crystal, space group, functional, remark, mixing enthalpy with respect to Cmcm CrP and Cmcm CrC [meV per atom]
monoclinic Cr₄CP₃, C2, mBEEF, doubtful: it includes the strain energy of another functional's geometry, 100.3